Crystal, System, Theory, Remark, Shortest N–H bond length [Å], max. N-H bond distance [Å], Length of the N–N bond [Å], Adsorbate–substrate bond distance d(N–Si) [Å], Shortest donated H···N hydrogen-bond length [Å], Vertical distance above the highest heavy atom of the adsorbate-free surface [Å]
adsorbate-free β-Si3N4(0001), "N atom (bonded to 2 H and N, and to Si of the surface; donating 2 H bonds to N) of intact adsorbed N2H4, coverage 0.67 per nm²", r2SCAN+rVV10, "the surface is metastable, as it has a lower form", 1.03, 1.05, 1.46, 1.84, 1.79, 1.1